DFT results

DFT-r2SCAN predicts that strontium tetraborate [Pmn2₁] has a magnetization M of 0.00 μB/atom.